Computed values

When an In atom (bonded to 6 O at 2.11 to 2.35 Å) in amorphous In-Zn oxide (In:Zn = 1:1) (defect-free, quenched sample 4) is calculated with r²SCAN (remark: such values missed their lab check, which had only other elements; a learned potential made the glass), the ¹¹⁵In NMR quadrupolar coupling parameter C_Q is -129 MHz and the asymmetry parameter η of the electric field gradient tensor is 0.23. When Mo at an interstitial site in ceria (cerium dioxide) is calculated with DD-RSH-CAM (remark: a lower state may be missing; a charge may not be stable; this method missed its lab check on levels), the ZPL position for electron capture by a center of charge +3 is 2.75 eV, the relaxation energy E_rel (electron capture, initial charge +3) is 0.52 eV, the mean energy of the phonons coupled to electron capture by a center of charge +3 is 54 meV, the lower bound on the electron–phonon coupling strength (Huang–Rhys S) for electron capture at defect charge +3 is 9.5, the classical energy barrier to non-radiative electron capture by the defect in charge state +3 is 2.40 eV and the free-to-bound emission peak (radiative electron capture, initial q = +3) is 2.23 eV. When LiSr2Ge3 in Fmmm (r2SCAN structure, axes a < b < c) is calculated with LAK, the Sharvin conductance per unit area through the (111) plane is 0.0820 ×10¹⁵ S/m². We ran ωB97M-V//ωB97X-D3(BJ) on the gas-phase dissociation tBuCOOH⁺ → (CH3)3CCO + OH⁺ (parent molecule: pivalic acid) (remark: not checked against measurements) and found that its 0 K dissociation energy is 7.76 eV. When an O atom (in OH; bonded to H, and to 2 Al and Ni of the surface; one of 2 alike) of reacted H2O2 (split into 2 × OH (on Al and Ni)) on clean NiAl(110) surface (θ = 1.08 nm⁻²) is calculated with r²SCAN ΔSCF on r²SCAN+rVV10 geometries (remark: not checked against measurements; other products may be lower), the O 1s core-level shift relative to O bonded to H and O in gas-phase H2O2 (adsorbate-free surface's work function added) is -3.38 eV, the initial-state part of the O 1s shift (relative to O bonded to H and O in gaseous H2O2, after adding the adsorbate-free surface's work function) is 0.66 eV and the final-state (screening) part of the O 1s shift (relative to O bonded to H and O in gaseous H2O2, after adding the adsorbate-free surface's work function) is -4.04 eV. When Zr (single atom) / free-standing pristine hexagonal SiO2 bilayer (as adsorbed, periodic sheet model with 84 atoms) is calculated with r²SCAN+rVV10, the ε_HOMO relative to E_vac on the atom's side is -2.65 eV and the lowest unoccupied molecular orbital (LUMO) energy with respect to the vacuum on the atom's side of the sheet is -2.34 eV. We ran r²SCAN+rVV10 on EtOH adsorbed on bare MgO(100) (non-dissociative adsorption, θ = 0.71 nm⁻²) and found that its minimum O-Mg distance between adsorbate O and surface Mg is 2.18 angstrom, its shortest H···O hydrogen-bond distance in O-H···O, adsorbate as donor is 1.76 angstrom and its largest-magnitude change in O-H bond length on adsorption (signed) is 0.034 angstrom. We ran r²SCAN on an In atom (bonded to 5 O; 2.66 Å from the defect) at interstitial H (charge +1; as a hydroxyl; nearest metals Ga at 2.5 Å, In at 2.7 Å, In at 2.7 Å, In at 2.8 Å and Zn at 3.1 Å) in amorphous InGaZnO4 of low density (5.53 g/cm³) (remark: not checked against measurements; a learned potential made the glass; without the cell's charged background, about 0.2 eV higher per unit of positive charge; with the core hole its sign may differ) and found that its initial-state In 1s core-level shift (CLS) from the mean In binding energy in the defect-free film is 0.19 eV and its initial-state ΔBE(In 1s) vs. the same atom without the defect is 0.14 eV. When SrMgPt in Pnma (DFT-r2SCAN optimised structure, b_0 < a_0 < c_0) is calculated with GGA-PBEsol, the average Fermi velocity is 6.44 ×10⁵ m/s. When Al(CH3)2Cl on Ni(111) is calculated with r²SCAN+rVV10//rev-vdW-DF2 (remark: the same calculation in rev-vdW-DF2 missed its lab check; a bond is so stretched that an adsorbate may be little more than its pieces; a pose with a barely broken bond is lower; some starts fell apart, so it may be short-lived), the E_ads (negative if bound) is -1.85 eV and the formation energy ΔE_f with respect to solid aluminum and gaseous CH4, HCl and H2 is -1.62 eV. When the second transition state in the aqueous oxidation of the Si-Ge bond of SiH2(OH)-Ge(SiH3)3 (a cluster model of SiGe) by peracetic acid (3 further explicit waters, etchant at 1 mol/L, multistep oxidation; at this point: Ge-O forms, Si-Ge breaks and O-O breaks) is calculated with ωB97M-V/SMD//B3LYP-D4, the Si–Ge(leaving group) Wiberg bond index is 0.73, the partial charge on the central Si from IAO population analysis is 1.05 e and the IAO charge on the leaving Ge is -0.34 e. When the aqueous reaction of HF with Si(NH2)2(OH)–NHSiH3 (a molecular model of silicon nitride) to cleave the Si–N linkage (3 extra explicit H2O, [etchant] = 1 M, associative pathway) is calculated with r²SCAN-D4/SMD//B3LYP-D4 (remark: this method missed its lab check; probably overstates the barrier, as another protonated group would leave first; ωB97M-V's Si-N barriers are far below those from measured etch rates), the activation free energy at 25 °C (largest rise from the reactants or any earlier minimum) is 43.0 kJ/mol and the log10 of the pseudo-first-order Eyring rate constant per bond in s⁻¹ at 25 °C and 1 mol/L etchant is 5.3. When a 5-atom gold nucleus on clean WC(0001) (W-terminated) (lowest in energy among the heaped or upright isomers) is calculated with r²SCAN+rVV10, the shortest Au-Au internuclear distance in the cluster is 2.71 angstrom, the shortest interatomic distance to W in the surface is 2.68 angstrom, the cluster charge by Bader (QTAIM) partitioning is -2.13 e, the net Hirshfeld spin moment of the cluster is 0.0 Bohr magnetons and the E_adh (vs. isolated cluster at its as-adsorbed geometry, positive if bound) is 12.50 eV. When the ligand transfer O* + SO2Cl2 → O-SO2Cl* + Cl*, which hands Cl to a top Ti atom (originally bonded to 5 O) on adsorbate-free anatase TiO2(101) (1.55 nm² surface cell) is calculated with RPBE//r²SCAN+rVV10 (remark: not checked against measurements), the activation energy from the adsorbed state is 1.48 eV, the energy of the transition state relative to the isolated reactants is 1.66 eV, the E_a,rev is 1.89 eV and the overall activation barrier (maximum energy increase from any state to a subsequent one) is 1.66 eV. When gaseous FeO (name: iron monoxide) is calculated with B2GP-PLYP-D3(BJ)//ωB97X-D3(BJ) (remark: not checked against measurements; spin-contaminated), the vertical detachment energy (VDE) of the anion is 1.99 eV. We ran optB88-vdW//rev-vdW-DF2 on AlBrCl2/Al3Ti(110) (Al-terminated) (remark: the same calculation in rev-vdW-DF2 missed its lab check) and found that its E_ads (negative if bound) is -2.10 eV and its formation energy ΔE_f with respect to solid aluminum and gaseous HBr, HCl and H2 is -5.37 eV.